r2SCAN+rVV10 predicts that monoclinic C20H18OS [#4] has an electron density of states mass of 3.6 m_e, an effective density of conduction states at 300 K of 1.7e+20 per cm³, a distance to the next conduction band of 0.00 eV, a hole mass of 8.8 m_e, a hole density of states mass of 6.3 m_e and an effective density of valence states at 300 K of 4e+20 per cm³.
r2SCAN+rVV10 predicts that monoclinic BaAgI3 [#12] has an electron mass (at 23° from c) of 0.56 m_e and an electron mass (across that direction) of 0.48 m_e.
r2SCAN+rVV10 predicts that monoclinic Y4AgTe2Se [#10] has a field gradient Vzz (Ag) of -9.47 ×10²¹ V/m², a field gradient's asymmetry (Ag) of 0.58, a field gradient Vzz (Se) of -1.88 ×10²¹ V/m² and a field gradient's asymmetry (Se) of 0.57.
r2SCAN gives Ba4Pd2Pt [I-42d] a reflectance (450 nm) of 42 %, a reflectance (550 nm) of 31 %, a reflectance (633 nm) of 42 % and a reflectance (650 nm) of 45 %.
r2SCAN predicts that tetragonal MnAgZn2 [#123] has a bulk modulus of 101 GPa.
r2SCAN+rVV10 predicts that orthorhombic BaScBi3 [#57] has a quadrupole coupling size (Sc) of 8.37 MHz and a highest NQR line (Sc) of 1.61 MHz.
r2SCAN gives trigonal Sc3ZrC2Te2 [#156] a resistivity times mean free path along worst axis of 164 ×10⁻¹⁶ Ω m².
r2SCAN predicts that monoclinic EuIn4 [#12] has a formation energy of -0.4 eV per atom.
r2SCAN gives monoclinic Tb5O4(SeO3)2Cl3 [#12] a hole mass (along b) of 0.69 m_e and a hole mass (along a) of 18 m_e.
r2SCAN predicts that orthorhombic Pd2RhGe [#69] has a colour CIELAB (L*) of 82, a colour CIELAB (a*) of -1, a colour CIELAB (b*) of 2 and a colour CIELAB (C*) of 2.
HSE06 predicts that trigonal BaGa(PO4)2 [#147] has a calculated gap of one spin of 7.63 eV.
r2SCAN gives Fe3Rh4Al [Pmmm] a plasma frequency of 4.37 eV, a rms Fermi velocity of 3.94 ×10⁵ m/s, a resistivity times mean free path of 14.1 ×10⁻¹⁶ Ω m², a lowest plasma frequency of 3.80 eV, a highest plasma frequency of 4.93 eV and a resistivity times mean free path along best axis of 10.1 ×10⁻¹⁶ Ω m².
r2SCAN predicts that hexagonal Cm(CO3)F [#189] has a distance to the next valence band of its spin of 0.00 eV.
r2SCAN shifted to the HSE06 gap predicts that ScAl7N8 [Cm] has a refractive index at long wavelengths of 2.07, an electronic permittivity of 4.29, a refractive index at 589 nm of 2.11, a birefringence at long wavelengths of 0.027, a birefringence at 589 nm of 0.030 and a Abbe number of 36.
r2SCAN gives rhombohedral Sc6Mg7 [#166] a formation energy of 0.0 eV per atom.
r2SCAN predicts that cubic Sc3Al3C [#227] has a nearest neighbours (Sc–C) of 2.34 Å and a nearest neighbours (Al–Al) of 2.66 Å.
r2SCAN gives orthorhombic MgAg14Ge [#38] a volume of 17 Å³ per atom.
r2SCAN+rVV10 predicts that monoclinic SrUI6 [#15] has a magnetic moment of 0.2 μB per atom.
r2SCAN gives hexagonal SrLaPd4Sn2 [#187] a mean Bader charge (Sr) of 1.42 e, a mean Bader charge (La) of 1.62 e, a mean Bader charge (Pd) of -0.81 e and a mean Bader charge (Sn) of 0.09 e.
r2SCAN predicts that cubic W2Co21B6 [#225] has a magnetisation of 1.02 T and a spin polarisation at Fermi level of -43 %.
r2SCAN predicts that tetragonal Rh5Zn4Sn [#123] has an interband ε2 (3 eV) of 11 and an interband ε2 (5 eV) of 5.3.
r2SCAN+rVV10 predicts that rhombohedral Rb3Np3ZrSe8 [#166] has an electrons per atom (filled shells, Se 4p) of 4.7 and a band centre from the valence band top (filled shells, Se 4p) of -2.89 eV.
r2SCAN gives tetragonal CuAl2S4 [#121] a field gradient's asymmetry (S) of 0.18, a quadrupole coupling size (S) of 7.84 MHz and a highest NQR line (S) of 3.94 MHz.
r2SCAN+rVV10 predicts that monoclinic Zr2TaTe6 [#12] has a bulk modulus of 30 GPa.
r2SCAN gives MnCoNi2 [P4/mmm] a nearest neighbours (Co–Ni) of 2.51 Å and a nearest neighbours (Mn–Ni) of 2.51 Å.
r2SCAN gives α-cristobalite beryllium difluoride [#92] an electron density of states mass of 0.67 m_e, an effective density of conduction states at 300 K of 1.4e+19 per cm³, a distance to the next conduction band of 3.03 eV, a hole mass of 6.6 m_e, a hole density of states mass of 5.7 m_e and an effective density of valence states at 300 K of 3.4e+20 per cm³.
r2SCAN+U gives tetragonal CoRuO4 [#109] a mean Bader basin volume (Co) of 7.1 Å³, a mean Bader basin volume (Ru) of 9.8 Å³ and a mean Bader basin volume (O) of 10.1 Å³.
r2SCAN gives orthorhombic MnPS [#31] a states at the Fermi level per eV per atom of its element (Mn 3d) of 0.38, a states at the Fermi level per eV per atom of its element (P 3p) of 0.40 and a states at the Fermi level per eV per atom of its element (S 3p) of 0.10.
r2SCAN gives orthorhombic CuAg14Ge [#38] a resistivity times mean free path along worst axis of 13.8 ×10⁻¹⁶ Ω m².
r2SCAN predicts that the 119Sn Mössbauer resonance in trigonal Sc9Sn3C2 [#164] has a mean isomer shift against CaSnO3 or SnO2 of 1.59 mm/s.
r2SCAN gives tetragonal Ca2RhCu3Ga4 [#115] a unscreened plasma energy of free electrons of 4.89 eV, a least unscreened plasma energy over polarisations of 2.85 eV, a lowest plasmon of 13.49 eV, a plasmonic quality −ε1/ε2 at 633 nm of 1.0, a sunlight absorbed by an opaque piece of 30 % and a daylight through a 10 nm film of 32 %.
HSE06 gives monoclinic K2Mg2PoO6 [#12] a calculated least direct gap of 3.73 eV, a calculated band gap with spin-orbit coupling of 3.49 eV and a calculated least direct gap with spin-orbit coupling of 3.77 eV.